Calculated properties

* Wadsley–Roth Nb9O21(PO4) in I-4: r2SCAN density ρ 4.48 g/cc
* monoclinic Y4N2Te2S in C2/m: r2SCAN density ρ 5.31 g/cc
* orthorhombic Ca2RhO4 in Cmmm: r2SCAN density ρ 4.15 g/cc
* Ag3CuPd3O8 in C2/m: r2SCAN density ρ 6.74 g/cc
* Fe5Al4Si in P4/mmm: r2SCAN density ρ 5.77 g/cc
* Ba3Ge2Sb2 in Immm: r2SCAN+rVV10 density ρ 5.43 g/cc
* tetragonal Ca2AgAu4Zn3 in P-4m2: r2SCAN (remark: elastically unstable) density ρ 9.61 g/cc
* cubic FeRhPdZn in F-43m: r2SCAN density ρ 10.1 g/cc
* monoclinic LiAgGaF5 in C2/c: r2SCAN density ρ 4.61 g/cc
* tetragonal NbFe9Al2 in P4/mmm: r2SCAN density ρ 7.27 g/cc
* monoclinic CaCo(AsO4)F in C2/c: r2SCAN+U density ρ 4.31 g/cc
* tetragonal Sr2NiTeO6 in I4/m: r2SCAN+U density ρ 6.12 g/cc; vs measured: Sr2NiTeO6 (monoclinic distorted perovskite, C2/m): density = 6.15 g/cm³ (X-ray density, X-ray diffraction)
* orthorhombic Sr2Pt3Au4 in Fmmm: r2SCAN (remark: elastically unstable) density ρ 14.2 g/cc
* tetragonal Co5Si2B in I4/mcm: r2SCAN density ρ 7.56 g/cc
* orthorhombic Mg4AuBi in Pmc2_1: r2SCAN density ρ 6.19 g/cc
* full-Heusler YPd2Bi: r2SCAN (remark: elastically unstable) density ρ 10.4 g/cc
* orthorhombic CsNH2SO3 in Pnma: r2SCAN density ρ 3.16 g/cc
* monoclinic SrSnSiS4 in P2_1/m: r2SCAN density ρ 3.52 g/cc
* tetragonal BaLa2CuO5 in I4/mcm: r2SCAN density ρ 6.74 g/cc
* monoclinic SrSeS2 in C2/c: r2SCAN+rVV10 (remark: elastically unstable) density ρ 3.49 g/cc
* orthorhombic CaMg6Ga in Amm2: r2SCAN (remark: elastically unstable) density ρ 2.27 g/cc
* orthorhombic Ba2SrTi3O9 in Cmm2: r2SCAN density ρ 5.70 g/cc
* monoclinic NaLaMgTeO6 in P2_1/m: r2SCAN density ρ 5.61 g/cc
* La5Sn3C in P63/mcm: r2SCAN density ρ 6.41 g/cc